MgF2(110), ligand transfer F* + Si(CH3)3(NMe2) → NMe2* + SiF(CH3)3, which hands NMe2 to a top Mg atom (originally bonded to 5 F), 1.58 nm² cell by r²SCAN+rVV10 (remark: not checked against measurements) → adsorption energy of the reactant in the initial state, negative when bound -1.37 eV, overall reaction energy, separated reactants to separated products 1.38 eV, energy change from the separated reactants to the products as adsorbed, desorption not included 0.39 eV, energy of the desorbed gaseous product relative to its adsorbed state 0.99 eV
amorphous In-Ga-Zn oxide (In:Ga:Zn = 10:1:1), O atom (bonded to 4 In; 2.76 Å from the defect) at an O vacancy holding two H (charge +2; as one H on metal and a hydroxyl; the missing O was bonded to 2 Ga and 1 Zn; nearest metals Ga at 1.8 Å, Zn at 1.9 Å, Ga at 2.8 Å, Ga at 3.2 Å and In at 3.5 Å) by HSE06 on r²SCAN geometries (remark: such values missed their lab check; a learned potential made the glass) → ¹⁷O C_Q 3.38 MHz
bare (0001)-oriented β-Si3N4 surface, Al atom (bonded to O and 2 C, and to N of the surface) of intact adsorbed AlMe2(OiPr), surface concentration Γ = 0.67 nm⁻² by r²SCAN on r²SCAN+rVV10 geometries (remark: the surface is metastable, as it has a lower form; at best metastable, as a reacted form is lower) → ground-state Bader charge of Al 2.35 e, Bader charge of Al with the core hole (hole charge included) 2.52 e, gain in QTAIM electron population of the adsorbate due to the core hole (exaggerates the charge transfer) 0.31
third intermediate in the aqueous cleavage of the Si-O bond of SiF3-OZr(OH)3 (a cluster model of a silicate of Zr) by HF with H3O⁺, 3 further explicit waters, etchant at 1 mol/L, its parts already together, associative path; at this point: adduct by B3LYP-D4/C-PCM → internuclear distance of the scissile Si–O bond to the leaving group 1.798 angstrom
ZnGaInO4 (P2/m), vanadium incorporated on the Ga sublattice, Ga and Zn ordered in rows, charge 0, spin 1, about Cs symmetry, nucleus: V with 5 O at 1.89 to 2.14 Å, part of the defect and with the most spin by PBEsol on HSE06 geometries (remark: transition-metal guests' couplings missed their lab check; the orbital term is left out, and may be large) → isotropic ⁵¹V hyperfine coupling constant -92.1 MHz, A_dip(⁵¹V) (A∥ = A_iso + 2A_dip) 32.1 MHz
monoclinic ZrO2, nearest-neighbor F_O–Ge_Zr pair, ground-state configuration in each charge state by r²SCAN (remark: not checked against measurements) → relaxation volume in charge state -1 with the Fermi level at the valence band maximum 9.2 Å3, relaxation volume of the defect with charge -1, electron chemical potential at the CBM 9.1 Å3, strain derivative of the defect formation energy, dE_f/dε, for biaxial tension in the (001) plane, q = -1, EF at the VBM -85 meV/%, strain derivative of the defect formation energy under uniaxial tension along [100], charge state -1, Fermi level at the VBM -82 meV/%
amorphous InGaZnO_x (In/Ga/Zn molar ratio 4/1/1), In atom (bonded to 6 O; 3.08 Å from the defect) at an O vacancy (charge +2; the missing O was bonded to 2 In and 1 Zn; nearest metals Zn at 1.9 Å, In at 1.9 Å, In at 2.3 Å, In at 3.1 Å and In at 3.2 Å) by r²SCAN (remark: such values missed their lab check, which had only other elements; a learned potential made the glass) → C_Q(¹¹⁵In) 249 MHz, η (EFG) 0.27
interstitial hydrogen near the 4H-SiC(1-100)/SiO2 interface, 5.6 Å into the 4H-SiC from interface 2, bonded to 1 C at charge +1, bonded to 4 Si at charge -1 by HSE (remark: one site in one model; shallow levels aren't counted) → trap charge state in equilibrium with EF at Ev of 4H-SiC 1 e, thermodynamically stable charge state with the Fermi level at the 4H-SiC CBM -1 e
Mg-doped, O-deficient Pca2_1 ZrO2 with Mg on 3.12% of cation sites and O vacancies on 1.56% (charge-compensating) plus 3.12% (uncompensated) of the O sites, stress-free, one Zr31MgO61 SQS, homogeneous ferroelectric reversal, oxygen shifting across the cation planes via the Pbcm phase by DFT-LDA (remark: the same calculation in r2SCAN+rVV10 missed its lab check; real films switch at far lower fields) → intrinsic coercive field for forward switching, from the steepest slope of the energy path 12.6 MV/cm, intrinsic coercive field from max. dE/dP along the path, backward switching 11.8 MV/cm
alpha-GaN, nearest-neighbor Ca_Ga–Fe_Ga pair, charge -1, spin 5/2, about Cs symmetry, nucleus: Ga with 4 N at 1.94 to 1.96 Å, 3.19 Å from the atom with the most spin, mean of 2 alike by HSE (remark: the isotropic part lacks core polarization) → ⁶⁹Ga principal hyperfine coupling constant (smallest in magnitude) 4.62 MHz, intermediate-magnitude principal value of the ⁶⁹Ga hyperfine tensor 5.43 MHz, principal value of A(⁶⁹Ga) with the greatest magnitude 7.75 MHz
quartz (SiO2) (P3_221), nearest-neighbor V_O–V_O pair, M_tot = 0 μ_B at q = +2, M_tot = 1 μ_B at q = +1 by DD-r²SCAN (remark: one charge is never the lowest (negative U); an unsure charge correction; such values missed their lab check) → luminescence band width at 0 K for capture of a hole by the defect with charge +1 0.69 eV
amorphous InGaZnO_x (In/Ga/Zn molar ratio 1/4/1), O atom (bonded to 1 In and 2 Ga at 1.81 to 2.08 Å), non-defective cell, melt-quench realization 5 by HSE06 on r²SCAN geometries (remark: such values missed their lab check; a learned potential made the glass) → ¹⁷O C_Q 5.30 MHz
monoclinic (P21/c) Hf0.5Zr0.5O2 with La on 6.25% of the cation sites, Gd on 6.25% of the cation sites and compensating vacancies on 3.12% of the O sites, stress-free, one quasi-random Hf14Zr14La2Gd2O62 cell by r²SCAN+rVV10 → ρ 7.826 g/cm³, effective polar-mode frequency 323 cm^-1
non-crystalline Ga2O3, O atom (bonded to 3 Ga; 2.88 Å from the defect) at interstitial H (charge +1; as a hydroxyl; nearest metals Ga at 2.3 Å, Ga at 2.6 Å, Ga at 2.7 Å, Ga at 2.7 Å and Ga at 2.9 Å) by LAK on r²SCAN geometries (remark: such values missed their lab check; a learned potential made the glass) → ¹⁷O C_Q 5.71 MHz
4H-SiC (P6_3mc), nearest-neighbor Si_C–V_C pair, C(h) and C(k) sites, total magnetization 0 μ_B (q = 0) and 1 μ_B (q = -1) by HISS (remark: such barriers missed their lab check, and real ones can be far lower) → classical e⁻ capture barrier (CCD curve crossing, q_initial = 0) 0.00 eV, Marcus barrier for electron capture in charge state 0 0.00 eV
InP (F-43m) with As on 6.25% of the P sites (1.2×10²¹ cm⁻³), periodic array of neutral dopants, at the undoped r2SCAN+rVV10 lattice, no spin-orbit coupling by TASK on r²SCAN geometries (remark: not checked against measurements) → rms electron–impurity matrix element times supercell volume at momentum transfer 1.07 Å⁻¹, 0.81 eV from the band edge 4 eV Å³
the first intermediate in the aqueous cleavage of the Si-O bond of Si(OH)3-OB(OH)3⁻ (a cluster model of borosilicate glass) by H2F3⁻, 3 further explicit waters, etchant at 1 mol/L, associative path; at this point: adduct by ωB97M-V/SMD//B3LYP-D4 (remark: continuum solvation is poor at so high a charge) → WBI of the Si–O bond to the leaving group 0.68, central Si atomic charge (IAO) 1.89 e, IAO charge q(O) of the leaving atom -0.91 e, Wiberg bond index of the newly formed Si–F bond 0.42
clean (0001) surface of ruthenium, band of the rock of CH3 bonded to N (mixed with the antisymmetric N-C stretch of CH3 bonded to N; the 3rd highest in wavenumber of 3 such; 2 modes per cell) at the reacting site before the step SiMe3* → SiMe2* + Me* (earlier: SiMe3(NMe2) dissociates at its bond to NMe2), in-plane cell area of 1.0 nm² by GGA-PBEsol (remark: not checked against measurements) → integrated IR absorption intensity per cell, polarised along the surface normal 0.0 km/mol
(001) facet of monoclinic-phase HfO2, fluorinated to 7.6 bridging F per nm², surface Hf atom (bonded to 4 O and 2 F, and to S of the adsorbate; 1.0 Å below the adsorbate-free surface's top heavy atom) beside intact adsorbed EtSH, surface concentration Γ = 0.95 nm⁻² by PBEsol ΔSCF on r²SCAN+rVV10 geometries (remark: its lab check passed, but had no case like this; one of several forms of this termination; the surface is metastable, as it has a lower form; its calibration, in a metal, may not carry over; less sure for a transition metal in a compound) → Hf 4f7/2 binding energy (referenced to the vacuum level of the adsorbate-free surface, calibrated to one measured line) 22.13 eV
rhombohedral LaAlO3 (R-3c), Co migration by the interstitial mechanism, path: the lowest for long-range travel, charge 0 by GGA-PBEsol (remark: rough, as the host's stress is far from linear; a rival form or path lies close; the supercell may bias an open shell's anisotropy; depends on the cell's size; not checked against measurements) → biaxial strain sensitivity of the activation energy for migration, (001) plane, tension positive -32 meV/%, smallest signed change in migration barrier per unit tensile strain over all orientations, uniaxial stress along [100] -52 meV/%, highest change in migration barrier per unit tensile strain over all orientations, uniaxial stress along [100] 54 meV/%
SiCl2F2* → SiCl2F* + F* on Si-terminated HfSi(210) (b < c < a) by RPBE//rev-vdW-DF2 (remark: DFT didn't follow the whole path; the reactant is unbound in this method, so this means little) → barrier height from the adsorbed reactant to the transition state 0.44 eV
initially clean diamond(100)-(2×1) with symmetric dimers after adsorption of 19.8 Cl atoms per nm², surface area of 1.01 nm² per cell by HSE06//r²SCAN+rVV10 (remark: a rebuilt layer, which a real surface needn't reach; r2SCAN+rVV10 missed its lab check on level shifts; r2SCAN+rVV10's magnetism here may be an artefact) → E_vac(modified) − E_vac(unmodified), each relative to the potential deep in the slab 0.27 eV
a Si vacancy near the interface of Si3N4 on Si(001), 3.8 Å into the Si from interface 1, at a site bonded to 4 Si by HSE (remark: one site in one model; a metastable level; the defect moves or rebonds away from this site; includes a wider rearrangement of the stack; the carrier is trapped on other atoms nearby; not converged with the cell's size; this method missed its lab check; includes rebonding) → vertical trap level ET − EV(Si) for charge +1 → 0 0.89 eV, relaxation energy after the vertical transition from charge +1 to 0 0.84 eV, vertical trap level ET − EV(Si) for charge 0 → +1 -0.12 eV, relaxation energy after the vertical transition from charge 0 to +1 0.17 eV, ΔQ = (Σ mi ΔR_i²)^½ between charge states +1 and 0 19.3 amu^½ Å
elementary step CH2N* → HCN* + H* on the Si-terminated (110) surface of Mo3Si at a preadsorbed Si coverage of 17.7 nm⁻², in-plane cell area 1.35 nm² by harmonic transition-state theory on rev-vdW-DF2 (remark: this method missed its lab check on clean surfaces' barriers; the surface itself rearranges; the layer rearranges into a lower form than its reference; the search may have missed a lower arrangement of the layer) → 300 °C reverse rate constant per site at unit coverages, log10(k/s⁻¹) 5.1